Simulation summary

When Al2PBi in Pmc21 is calculated with r²SCAN, the hole mass (harmonic mean over directions) is 0.268 m_e.
We ran r2SCAN-L on ordered Rb0.5Li0.5O in P63/mmc and found that its hole mass (harmonic mean over directions) is 1.799 m_e.
When K5H4F in Immm is calculated with LDA, the hole mass (harmonic mean over directions) is 1.514 m_e.
We ran r²SCAN on BaMo2O4 in Imma (remark: doubtful) and found that its hole mass (harmonic mean over directions) is 1.892 m_e.
We ran PBEsol on Zn2Sn2S3Se in Cm (remark: doubtful) and found that its hole mass (harmonic mean over directions) is 0.581 m_e.
We ran v2-sregTM on MgPb2I6 in C2/m and found that its hole mass (harmonic mean over directions) is 0.746 m_e.
When Ta2Nb2Co4Si3Ge in I-42m is calculated with PBEsol (remark: doubtful), the hole mass (harmonic mean over directions) is 0.606 m_e.
We ran LDA on In2AlGaS2TeSe in Pm and found that its hole mass (harmonic mean over directions) is 0.481 m_e and its energy of mixing from In2Ga2S2TeSe and In2Al2S2TeSe in the Pm structure is -3.348 meV/atom.